formula  symmetry  case  theory  remark  result
hafnium dioxide  Pca21  O–H defect pair (O_i–H_i), charge 0, spin 1/2, about C1 symmetry, nucleus: Hf with 8 O at 2.09 to 2.58 Å, 2.12 Å from the atom with the most spin  HSE06  this charge is never the stable one; the electron may be partly the host's own; the isotropic part lacks core polarization  principal component of A(¹⁷⁷Hf) with the smallest absolute value -11.0 MHz; ¹⁷⁷Hf A-tensor eigenvalue of intermediate magnitude -12.3 MHz; ¹⁷⁷Hf HFC principal value Aii (greatest in magnitude) -13.3 MHz
surface reaction CH2CO* → CH2C* + O* on the Si-terminated IrSi(011) surface (axes b < a < c)  -  -  r²SCAN+rVV10//rev-vdW-DF2  the same calculation in rev-vdW-DF2 missed its lab check  activation energy from the adsorbed reactant 1.56 eV; transition-state level on the energy profile, with the gas-phase reactant as zero -0.90 eV
SiHCl3 adsorbate on Mo5Si3(110), Si-terminated  -  -  r²SCAN+rVV10//rev-vdW-DF2  the same calculation in rev-vdW-DF2 missed its lab check  adsorption energy, with more negative values meaning stronger binding -0.41 eV; formation energy referenced to gas-phase HCl, SiH4 and H2 -2.94 eV
Li2AuSb  F-43m  r2SCAN structure  r2SCAN  the lattice has imaginary phonons at 295 K in one or more functionals  ρ₀λ product (constant mean free path approximation) 120 ×10⁻¹⁶ Ω m²
(100)-oriented Si0.5Ge0.5 with a 2×1 surface whose dimer atoms each carry one Cl  -  etch step (*Ge)2(*SiCl)GeCl + H(g) → (*Ge)(*SiCl)GeHCl + *Ge• (H• breaking the Ge-Ge back bond), at a site with one Ge that starts bonded to Cl at 2.16, Ge at 2.44, Ge at 2.45 and Si at 2.47 Å, whose 2.45 Å bond breaks, 1.22 nm² cell  HSE06-D3(BJ)//r²SCAN+rVV10  its k-points omit Γ, so the gap may be too wide; one random arrangement of the alloy  theoretical band gap of the thin slab before the reaction step, including surface states 1.89 eV; slab HOMO energy vs. vacuum before the reaction step -6.59 eV; LUMO level of the slab before the etch step (E_vac = 0) -4.70 eV; theoretical Eg of the thin slab with adsorbed products, surface states included 0.97 eV
an O vacancy near the interface of SiO2 on the polar faces of 4H-SiC  -  3.1 Å into the amorphous SiO2 from interface 1, the Si face, (0001), of 4H-SiC against SiO2, at a site bonded to 2 Si  r2SCAN  one site in one model; the same calculation in HSE06 missed its lab check  defect level (+2/0) above EV of 4H-SiC 0.16 eV
gaseous SnH3F⁺  -  doublet, rearranged, cation of: fluorotrihydridotin  ωB97X-D3(BJ)  -  shortest Sn–H distance 1.706 angstrom; tin–fluorine distance 2.332 angstrom
a-InGaZnO (In:Ga:Zn = 2:1:3)  -  In atom (neighbours O at 2.14, 2.19, 2.21 and 2.27 Å; H at 1.84 Å; nearest metal Ga at 3.13 Å; 1.84 Å from the defect) at an O vacancy holding one H (charge +1; as H on metal; the missing O was bonded to 2 In, 1 Ga and 1 Zn; nearest metals In at 2.1 Å, In at 2.3 Å, Ga at 2.3 Å, Zn at 3.0 Å and Zn at 3.4 Å)  HSE06 ΔSCF on r²SCAN geometries  not checked against measurements; a learned potential made the glass; without the cell's charged background, about 0.2 eV higher per unit of positive charge  core-electron binding energy shift ΔCEBE of In 3d from the In mean in the defect-free film 0.25 eV
alpha-aluminium oxide  -  Fe substituting for Al (Fe_Al), charge -1, spin 2, about C1 symmetry, nucleus: O with 3 Al at 1.80 to 1.91 Å and 1 Fe at 2.01 Å, 2.01 Å from the atom with the most spin  HSE06  -  p-orbital spin population in the atom's PAW sphere 0.029 electrons
Pca2_1 ZrO2:(La,Ti) with 6.25% La and 3.12% Ti on the cation sublattice and 1.56% charge-compensating V_O on the O sublattice  -  fully relaxed Zr29La2TiO63 supercell, one special quasi-random structure  r²SCAN+rVV10  -  mean Bader charge on La atoms 2.14 e; mean Bader charge on Zr atoms 2.68 e; mean Bader charge on Ti atoms 2.34 e; mean Bader charge on O atoms -1.34 e
low-density a-InGaZnO4 (ρ = 5.53 g/cm³)  -  Ga atom (bonded to 4 O; 3.93 Å from the defect) at an O vacancy holding one H (charge -1; as H on metal; the missing O was bonded to 3 In and 1 Ga; nearest metals Zn at 1.4 Å, In at 1.8 Å, In at 2.3 Å, Ga at 3.0 Å and Ga at 3.5 Å)  LAK on r²SCAN geometries  such values missed their lab check; a learned potential made the glass; metals trap two of the electrons, and in HSE06 such forms are almost never as stable as charge +1; includes a lasting rearrangement of the glass  ⁷¹Ga QCC (C_Q) 19.0 MHz
a-SiO2 surface at a coverage of 4.1 OH/nm²  -  band of the bend of OH bonded to Si (mixed with the Si-O stretch of OH bonded to Si; umbrella of SiH3 bonded to O; the 2nd highest in wavenumber of 3 such; one mode per cell) at the reacting site after the step O-H* + SiH3(NiPr2) → O-SiH3* + HNiPr2, cell area 1.5 nm²  r²SCAN+rVV10  not checked against measurements; one small patch, and a learned potential made the glass; the product may have lower forms  IR band intensity per simulation cell (electric field along the surface normal) 160 km/mol
a single Cu adatom on Cu(110) under 1.5% of biaxial compression  -  -  RPBE  the same calculation in r2SCAN+rVV10 missed its lab check on metal adatoms  energy change on adsorbing an isolated atom on the surface (negative if bound) -2.742 eV
bare W(110) versus amorphous Si3N4 with 4.3 NH2 and 4.3 NH per nm²  -  initial uptake of AlCl3 after the inhibitor (dimethylamino)trimethylsilane (100 Pa; a layer with a one-molecule gap in each cell wherever it stays), precursor at 10 Pa  transition-state theory on rev-vdW-DF2//r²SCAN+rVV10 (no better than guessing on published processes)  this method missed its lab check on sticking probabilities; first steps on ideal surfaces, not a film's selectivity; one patch of a glass that a learned potential made; the slab has a lower form; this approach missed its lab check on selectivity; uptake on Si3N4 may be too high; uptake on W(110) may be too high  log10 of the uptake selectivity for W(110) over Si3N4 (ratio of rates) at 150 °C 0.0; log10 of the uptake selectivity for W(110) over Si3N4 (ratio of rates) at 250 °C 0.0; log10 of the uptake selectivity for W(110) over Si3N4 (ratio of rates) at 350 °C 0.0
amorphous Ga-Zn-O with Ga:Zn = 1:1  -  O atom (neighbours Ga at 1.83 Å (which has 5 O), Ga at 1.88 Å (5 O), Zn at 1.93 Å (5 O); 3.88 Å from the defect) at interstitial H (charge -1; as H on metal; nearest metals Zn at 1.6 Å, Ga at 2.2 Å, Ga at 2.4 Å, Ga at 2.9 Å and Ga at 3.0 Å)  r²SCAN ΔSCF  not checked against measurements; a learned potential made the glass; usually not the lowest form at this charge; without the cell's charged background, about 0.2 eV higher per unit of positive charge  core-electron binding energy shift ΔCEBE of O 1s from the O mean in the defect-free film -0.87 eV
intermediate in the aqueous cleavage of the Si-O bond of Si(CH2NH2)(OH)2-OSiH3 (a cluster model of a low-k film or a silane's monolayer) by F⁻  -  3 further explicit waters, etchant at 1 mol/L, associative path; at this point: adduct  B3LYP-D4/C-PCM  -  Si-O bond distance (bond to the leaving group) 1.767 angstrom; new Si–F bond length 1.787 angstrom; angle between the newly formed bond and the leaving-group bond 177 deg
isolated neutral He–Co diatomic system  -  lowest electronic state found, relative to the separated-atom limit  scalar-relativistic MP2  not checked against measurements  interatomic potential at 1.2 Å 3.231 eV; interatomic potential at 1.3 Å 2.097 eV; interatomic potential at 1.4 Å 1.352 eV; interatomic potential at 1.5 Å 0.927 eV; interatomic potential at 1.6 Å 0.683 eV; interatomic potential at 2 Å 0.312 eV
Ag(100) + 18.1 Br/nm² (adsorbed on the bare surface)  -  removal of one surface atom as AgBr(g), 1.33 nm² surface cell  RPBE//r²SCAN+rVV10  not checked against measurements; a rebuilt layer, which a real surface needn't reach; an upper bound  energy cost of removal at the easiest site found, with any ligands abstracted from the surface 0.92 eV
SrPdSi  P213  r2SCAN structure  LAK + Boltzmann transport with a constant mean free path  not checked against measurements  orbital MR (B ⊥ I, Bλ = 100 T nm, three-axis average) 0.85 %; orbital MR (B ⊥ I, Bλ = 1000 T nm, three-axis average) 44 %; orbital Δρ∥/ρ0 averaged over three axes at Bℓ = 100 T·nm 0.32 %; orbital Δρ∥/ρ0 averaged over three axes at Bℓ = 1000 T·nm 8.8 %
ceria (cerium(IV) oxide)  -  As substituting for O (As_O)  HSE06  r2SCAN misplaces the host's 4f levels; a lower state may be missing; the host's gap may be too narrow; not checked against measurements  (+/3+) thermodynamic transition level above the valence band edge 2.87 eV; (+/3+) thermodynamic transition level below the conduction band edge 0.76 eV
a-InGaZnO (In:Ga:Zn = 4:2:3)  -  In atom (neighbours O at 2.11, 2.13, 2.20, 2.33 and 2.34 Å; H at 1.81 Å; nearest metal Ga at 2.97 Å; 1.81 Å from the defect) at an O vacancy holding two H (charge 0; as two H on metals; the missing O was bonded to 3 In and 1 Zn; nearest metals Zn at 2.1 Å, In at 2.2 Å, In at 2.3 Å, In at 2.5 Å and Zn at 3.1 Å)  HSE06 ΔSCF on r²SCAN geometries  not checked against measurements; a learned potential made the glass  core-electron binding energy shift ΔCEBE of In 3d from the In mean in the defect-free film -0.10 eV
a-Si:H with 10 at.% H (H12Si108 model)  -  reaction Si-Si + HF → Si-F + H-Si of one molecule with one Si-Si bond, at one 2.49 Å bond picked for a low transition state, with the attacked Si bonded to 4 Si, and the leaving Si to 4 Si at angles of 82°, 111° and 132° to the bond, with the molecule beside it, before it reacts  r²SCAN+rVV10  a learned potential made the glass  q_Bader(attacked Si) -0.14 e; net Bader charge on the departing Si -0.12 e; Bader charge of the molecule-derived F -0.80 e; Bader charge q(H) of the transferred atom 0.69 e
subsurface interstitial Cl under the Al-terminated θ-CuAl2(001) surface  -  1.4 Cl atoms/nm², most stable site up to 2.15 Å deep  rev-vdW-DF2  -  perpendicular height of chlorine measured from the outermost atoms of the clean surface -1.14 angstrom; nearest Cl–Al separation 2.22 angstrom; net charge on chlorine (Bader partitioning) -1.11 e
NiCl2* + H* -> NiCl* + HCl* on Ni/Si-terminated NiSi (111)  -  -  harmonic transition-state theory on rev-vdW-DF2  this method missed its lab check on barriers; the saddle is only one stage's, and another may be higher; DFT didn't follow the whole path  base-10 logarithm of the per-site reverse rate constant in s⁻¹ at 300 °C and unit coverages 12.2
germanium  Fd-3m  shear displacement of 1/6[11-2] across the (111) slip plane, glide set, εzz = +3% with z normal to the slip plane, energies as enthalpies at the resulting constant σzz  r2SCAN  not checked against measurements  unstable stacking energy, atoms relaxed only perpendicular to the fault plane 1503 mJ/m²; fractional slip displacement at the energy maximum, relaxed only along the plane normal 0.5; ideal shear strength (atoms relaxed only normal to the slip plane) 20.36 GPa; generalized stacking fault energy (GSFE) at the end of the slip path, relaxed only normal to the fault plane 63.7 mJ/m²
substrate-free ZrO2 film 8 cation layers thick, cut parallel to the (100) plane of the tetragonal P42/nmc crystal  -  hkl in the 3.6 × 3.6 × 5.2 Å cell setting, 1 HCl/37 Å² adsorbed on each face  r²SCAN+rVV10  not checked against measurements; sensitive to the arrangement of H; the k-mesh can miss a band edge  electron affinity (EA) based on the bulk conduction band edge, averaged over the top and bottom surfaces 3.60 eV
oxidative attack by aqueous H2O2 on the Ge–H bond of the Ge model cluster GeH(GeH3)2-H  -  +2 explicit H2O, 1 M etchant, 1-step oxidation  PBE0-D3(BJ)/SMD//B3LYP-D4  this method missed its lab check; B3LYP-D4 and ωB97M-V disagree, so the saddle may be misplaced; ωB97M-V's barriers for Ge and SiGe are far above those from measured etch rates  Δ‡G at 25 °C (greatest increase from the reactants or any preceding local minimum) 123.3 kJ mol⁻¹; lg(k/s⁻¹) per bond from Eyring theory at 25 °C and c(etchant) = 1 mol/L -8.8
gas-phase dissociation Bi(OMe) → Bi + OCH3  -  -  CCSD(T)//ωB97X-D3(BJ)  not checked against measurements  bond dissociation energy at 0 K 2.14 eV
gaseous MoCl4(OiPr)⁺  -  singlet, cation of: tetrachloro(isopropoxo)molybdenum  ωB97X-D3(BJ)  the ion is at best metastable  zero-point energy correction 2.867 eV
gas-phase reaction Ga(NEt2)3 → GaH(NEt2)2 + EtN=CHMe  -  -  CCSD(T)//PBE0-D3(BJ)  not checked against measurements  ΔH^‡(298 K), single step 167.4 kJ mol⁻¹
gas-phase reaction Si(NHEt)(OMe)3 → Si(NH2)(OMe)3 + C2H4  -  -  r²SCAN-D4//PBE0-D3(BJ)  not checked against measurements  ΔH^‡(298 K), single step 287.3 kJ mol⁻¹
a-InGaZnO (In:Ga:Zn = 1:4:1)  -  Ga atom (neighbours O at 1.91, 1.92, 1.94, 1.99, 2.11 and 2.26 Å; nearest metal Ga at 3.08 Å; 4.85 Å from the defect) at an O vacancy (charge +1; the missing O was bonded to 1 In, 2 Ga and 1 Zn; nearest metals Ga at 1.7 Å, Zn at 2.0 Å, Ga at 2.3 Å, In at 2.4 Å and Ga at 3.5 Å)  LAK on r²SCAN geometries  not checked against measurements; a learned potential made the glass; the isotropic part lacks core polarization; this form is never the stable one in HSE06  isotropic hyperfine parameter for ⁶⁹Ga 37.8 MHz; ⁶⁹Ga hyperfine tensor principal component with the smallest absolute value 36.2 MHz; principal ⁶⁹Ga HFCC (middle in magnitude) 36.4 MHz; gallium-69 principal hyperfine parameter A of largest magnitude 40.9 MHz